- Al3P2As [I-4m2], ε_biax = +0.5% in the (001) plane: Hartree-Fock strain energy 0.265 meV per atom, mean in-plane stress σ∥ (positive = tensile) 0.790 GPa
- Cs2AgCl [P4/mmm]: GGA-PBEsol frequency of the lowest Γ-point optical mode (negative values denote imaginary frequencies) 39.40 cm^-1, average high-frequency dielectric constant 5.196, n∞ (orientational average) 2.280
- Mg2Cd4S3Se3 [P3m1]: PET-MAD-S 1.6 (machine-learned potential) formation energy per atom -1.05 eV/atom
- KMg4SbBi2 [P4/mmm]: PBEsol+D3(BJ) (remark: without LO-TO splitting) top zone-centre optical mode 276 cm^-1
- SiGe3Te4I4 [P1]: HSE12s (remark: doubtful: it includes the strain energy of another functional's geometry) SiTeI–GeTeI mixing energy (C2/m endmembers as reference) 0.860 meV per atom
- Mg2HgO3 [I4/mmm]: PET-OMAD-S (machine-learned potential) (remark: without LO-TO splitting) top zone-centre optical mode 539 cm^-1
- Li4NCl [R-3m], -0.5% biaxial strain in the (0001) plane: PET-OMat-S (machine-learned potential) lattice thermal conductivity at room temperature, averaged over x, y and z 2.621 W/(m K), lattice thermal conductivity perpendicular to the c axis at room temperature 2.981 W/(m K), c-axis lattice thermal conductivity at room temperature 1.903 W/(m K), average κL at room temperature (isotopically pure) 2.646 W/(m K)
- Ta6CN2 [P-31m]: HSE frequency of the lowest Γ-point optical mode (negative values denote imaginary frequencies) 126.1 cm^-1
- Cs2RbRhF6 [R-3], under +1.5% shear between [11-20] and [0001]: PET-MAD-S 1.6 (machine-learned potential) (remark: doubtful) strain energy 0.342 meV per atom, τ_shear 0.385 GPa
- Ti2TaVMn [Fmm2]: GGA-PBEsol D(E) averaged from about 0.4 eV below to about 0.4 eV above EF 1.530 states/eV per atom, spin polarisation in the vicinity of the Fermi level -2.17 %, Γ-point frequency of the computational cell's topmost phonon branch 297.5 cm^-1, largest on-site spin moment 0.137 μB
- Ba2Sr2AsSbBr2 [P2/m]: r²SCAN (remark: doubtful) average high-frequency dielectric constant 5.451, n∞ (orientational average) 2.335
- HfZrTi2N4 [I4/mmm]: PET-OMAD-S (machine-learned potential) stiffness matrix element C44 115.5 GPa, Poisson's ratio (Hill) 0.259, polycrystalline longitudinal sound velocity 7.543 km/s, polycrystalline transverse sound velocity 4.301 km/s, θD^el 649.0 K